Q: What does r2SCAN+rVV10 give for a freestanding sheet of BiSbSeTe$_{2}$ (space group R3m, No. 160) (2L)?
A: The hole mass (harmonic mean over directions) is 0.895 m_e.

Q: What does PBE give for PbGe$_{3}$ (space group P$\bar{4}$m2, No. 115)?
A: The lattice constant a is 4.290 Å and the lattice constant c is 6.189 Å.

Task: estimate the rigid-ion Morse (force field) result for the (001) surface plane of ordered Zr$_{0.5}$Ti$_{0.5}$O$_{2}$ (space group C2/m, No. 12) (t$_{film}$ = 14.5 Å).
Answer: surface energy 1.78 J/m2

Task: estimate the PBEsol result for Fe$_{2}$GeS$_{2}$Se (space group Pc, No. 7).
Answer: electron effective mass 1.09 m_e

Q: What does HSE06@PBE give for a freestanding sheet of ordered GaSe$_{0.5}$S$_{0.5}$ (space group R3m, No. 160) (1L nanosheet)?
A: The theoretical band gap is 3.09 eV.

Task: estimate the PBE+D3(BJ) result for TaWSe$_{4}$ (space group P$\bar{6}$m2, No. 187).
Answer: density of states within about 0.4 eV of the Fermi level 0.363 states/eV per atom

Task: estimate the LDA result for a freestanding sheet of ordered GeS$_{0.5}$Se$_{0.5}$ (space group P2$_{1}$/m, No. 11) (1L nanosheet) (remark: doubtful: it includes the strain energy of another functional's geometry).
Answer: formation energy -0.18 eV/atom

Q: What does GFN1-xTB (tight binding) give for molybdenum sulfoselenide (MoSeS) (space group Pm, No. 6) (remark: doubtful: it relaxed to a cell whose proportions differ from the given one's by over 8%)?
A: The volume is 18.9 Å³/atom.

Task: estimate the PBEsol result for neutral Si$_{\mathrm{Ge}}$ in Si$_{4}$GeC$_{3}$ (space group P$\bar{4}$3m, No. 215) (32-atom host supercell).
Answer: mean outward shift of the defect site's first shell of neighbours -0.018 Å and largest shift of a host atom 0.018 Å

Task: estimate the PBEsol result for the (100) surface plane of ordered KCl$_{0.6}$Br$_{0.4}$ (space group Immm, No. 71) (t$_{film}$ = 4.5 Å).
Answer: surface energy 0.23 J/m2

Task: estimate the PBEsol result for Ti$_{4}$SnGeO$_{12}$ (space group C222, No. 21).
Answer: formation energy -2.53 eV/atom

Q: What does PW91 give for the (10-10) surface of Al2InGa3Sb6 (space group P31m) (19.7 Å film)?
A: The electron affinity is 4.00 eV.

Q: What does PBEsol give for Al$_{4}$AsP$_{2}$Sb (space group Amm2, No. 38)?
A: The volume is 23.1 Å³/atom.

Q: What does PBEsol give for neutral V$_{\mathrm{O}}$ (site 2 of 3) in TiSi$_{3}$O$_{8}$ (space group C2/m, No. 12) (36-atom host supercell)?
A: The theoretical widest gap near the Fermi level is 0.818 eV and the theoretical gap between filled and empty levels is 0.697 eV.

Task: estimate the vdW-DF-C09 result for the (100) surface plane of MgMnGe (space group P4/nmm, No. 129) (t$_{film}$ = 9.7 Å).
Answer: density of states within about 0.2 eV of the Fermi level 0.771 states/eV per atom, spin polarisation near the Fermi level -15.75 % and largest spin moment on one atom 3.122 μB

Task: estimate the AM05 result for Ti$_{3}$Co$_{3}$Si$_{2}$Ge (space group P$\bar{6}$, No. 174).
Answer: density of states within about 0.4 eV of the Fermi level 0.749 states/eV per atom